DFT results

r²SCAN run on SnSi₂O₆ [C222], C222 order with 67% unlike pairs finished: atomic volume = 16 Å3/atom
MS2 run on ordered In₀.₅Ga₀.₅B₂ [Immm] finished: calculated energy band gap = 0.0 eV
HSE run on lanthanum rhodium indium germanide La₂RhIn₄Ge₂ [I4/mmm], on the lattice of La2RhAl4Ge2 finished: calculated energy band gap = 0.0 eV
PET-OMat-S (machine-learned potential) run on intermetallic CoPdNi₆ [P6̄m2] (remark: without LO-TO splitting) finished: maximum zone-center phonon frequency (no LO-TO splitting) = 291 1/cm
GGA-PBEsol run on scandium germanide ScGe₂ [Cmcm], -0.8% biaxial strain in the (001) plane finished: density of states within about 0.2 eV of the Fermi energy = 0.372 states/eV per atom, strain energy = 1.227 meV/atom, direction-averaged in-plane stress σip (positive for tension) = -1.413 GPa
HSE06+D3 run on WSeS [C2/m], C2/m order with 65% unlike pairs finished: atomic volume = 19 Å3/atom
r²SCAN run on barium iron niobium oxide Ba₂FeNbO₆ [P4/mmm], started as P4/mmm finished: atomic volume = 13 Å3/atom
HSE06+D3(BJ) run on Si₆H₁₆O₄P₂ [P1̄] finished: calculated energy band gap = 4.5 eV
r²SCAN+SOC run on SrMgAg2In2 [P-3m1], +0.5% biaxial strain in the (0001) plane finished: density of states within about 0.2 eV of the Fermi energy = 0.396 states/eV per atom, strain energy = 0.499 meV/atom, direction-averaged in-plane stress σip (positive for tension) = 0.716 GPa
rVV10 run on C₇H₃ClN₂O₂ [P1̄], at 4.5 GPa (remark: doubtful: the cell isn't fully relaxed) finished: mh* (harmonic average over directions) = 2.801 m_0
r²SCAN run on Pd5Cu [Cmmm], +1.5% biaxial strain in the (001) plane, other dimensions held finished: mean nearest-neighbour distance = 2.727 Å, distance from copper to the closest atom in its first coordination shell = 2.733 Å, longest center-to-vertex distance in the Cu coordination polyhedron = 2.750 Å
PBEsol+DMFT run on intermetallic MgTi₃Pt₄ [R3̄m] finished: largest lasting magnetic moment of any d shell in the paramagnetic regime = 0.201 μ_B, highest instantaneous on-site magnetic moment of the d electrons = 1.594 μ_B, quasiparticle mass enhancement 1/Z = 1.148